| crystal | symmetry | case | method | lowest optical phonon at the zone centre (negative if imaginary) [cm⁻¹] |
|---|---|---|---|---|
| lanthanum hexaboride | Pm-3m | same cell size and shape as CaB6 | GGA-PBE | 182.8 |